DFT results

| compound | symmetry | case | theory | strain along the (112̄0) plane normal [%] |
|---|---|---|---|---|
| BaMoS3 | P63/mmc | +1.6% biaxial strain in the (11-20) plane | GGA-PBEsol | -1.027 |
| Ti₄HgPbC₂ | P6̄m2 | biaxially strained by -1% in the (112̄0) plane | GGA-PBEsol | 0.551 |
| Mg₂CdZn₃O₆ | P3m1 | biaxially strained by -2.4% in the (112̄0) plane | GGA-PBEsol | 2.171 |
| InAlN₂ | P3m1 | biaxially strained by -1% in the (112̄0) plane | GGA-PBEsol | 0.825 |